Simulation summary

Within PET-OMat-S (machine-learned potential), a free-standing 2D crystal of ordered MoTe1.25Se0.75 (remark: doubtful: the cell and its end members may not have kept one structure) is found to have an alloy formation energy referenced to the corresponding MoSe2 and MoTe2 sheets of 11.54 meV atom⁻¹.